Calculated properties

aluminium nitride, Sc on the Al site next to a vacancy on the Al sublattice, charge -2, spin 1/2, about C1 symmetry, nucleus: Sc with 5 N at 1.93 to 2.72 Å, part of the defect, 4.36 Å from the atom with the most spin; r2SCAN on HSE06 geometries (remark: not checked against measurements); eQV_zz/h at the ⁴⁵Sc nucleus: -31.9 MHz